| formula | system | method | remark | result |
|---|---|---|---|---|
| reaction HfCp2Cl* → HfCpCl* + (Cp)* on Hf/N-terminated HfN(100) | - | harmonic transition-state theory on r²SCAN+rVV10//rev-vdW-DF2 | the same calculation in rev-vdW-DF2 missed its lab check on barriers | log10 of the forward rate coefficient in s⁻¹ at 200 °C 11.2; log10 of the forward rate coefficient in s⁻¹ at 300 °C 11.5; log10 of the forward rate coefficient in s⁻¹ at 400 °C 11.7; base-10 logarithm of the per-site reverse rate constant in s⁻¹ at 300 °C and unit coverages 7.3 |
| a-InGaZnO (In:Ga:Zn = 2:3:1) | O atom (bonded to 3 Ga; 2.98 Å from the defect) at an O vacancy (charge 0; the missing O was bonded to 1 In and 2 Ga; nearest metals Ga at 1.7 Å, Ga at 1.8 Å, In at 2.6 Å, In at 3.2 Å and Zn at 3.5 Å) | HSE06 on r²SCAN geometries | such values missed their lab check; a learned potential made the glass | ¹⁷O quadrupolar coupling constant C_Q 4.63 MHz |
| α-cristobalite SiO2(101) surface with 2.4 OSi(CH3)3 and 2.4 OH groups per nm² | intact adsorbed Zr(NEtMe)4, adsorption density 0.61 nm⁻² | r²SCAN on r²SCAN+rVV10 geometries | one of several forms of this termination | adsorbate-induced vacuum level shift relative to the adsorbate-free surface 0.09 eV |
| Si(110), with one H on each top Si atom | etch step (*Si)(*SiH)2SiBr + Br2(g) → (*Si)(*SiH)SiBr2 + *SiHBr (Br2 breaking the Si-Si chain bond), 1.25 nm² cell | RPBE//r²SCAN+rVV10 | not checked against measurements; a ligand bridges two atoms, which the equation doesn't show; other bonds change too | energy of the product state with respect to the non-interacting reactants 0.98 eV |
| bare monoclinic HfO2(001) | Si atom (bonded to 3 H and Si, and to O and Hf of the surface) of intact adsorbed Si2H6, coverage 0.95 per nm² | r²SCAN on r²SCAN+rVV10 geometries | the surface is metastable, as it has a lower form; at best metastable, as a reacted form is lower; a bond of the surface opens | Bader atomic charge q(Si) in the electronic ground state 1.79 e; final-state partial charge on Si from Bader analysis, including the charge of the core hole 1.15 e; Bader electron gain ΔN of the adsorbate in response to core ionization (overestimates the transferred charge) 0.39 |
| reaction Rh(C2H4)2(Cp)* → Rh(cyclo[CCHCHCHCH])(C2H4)2* + H* on Rh(211) precovered with 11.2 H per nm² | simulation cell of 1.78 nm² in the surface plane | harmonic transition-state theory on r²SCAN+rVV10//rev-vdW-DF2 | the same calculation in rev-vdW-DF2 missed its lab check on clean surfaces' barriers; the slab's lower magnetic state isn't used; may be too fast, as any rise to the separated fragments isn't counted | log10 of the reactive sticking coefficient at 300 °C, neglecting site blocking by the layer 0.0 |
| gallium monoarsenide (GaAs) | defect pair of a gallium antisite on the arsenic site and a gallium antisite on the arsenic site, charge -1, spin 1/2, about C1 symmetry, nucleus: Ga with 4 Ga at 2.39 to 2.55 Å, part of the defect and with the most spin | HSE06 | sensitive to the k-mesh; rough, as it's sensitive to the k-mesh; the isotropic part lacks core polarization | smallest-magnitude principal value of the ⁶⁹Ga hyperfine tensor 62.9 MHz; gallium-69 hyperfine parameter along the principal axis of second-strongest coupling -150 MHz; principal value of A(⁶⁹Ga) with the greatest magnitude -159 MHz |
| amorphous In-Ga-Zn oxide (In:Ga:Zn = 1:3:2) | mean spectrum of 64 random O atoms, defect-free, 1 eV broadening, energy scale calibrated to ZnO's measured peak | r²SCAN with half a core hole | not checked against measurements; a learned potential made the glass | absorption cross-section at the only O K-edge peak 1.01 Mb |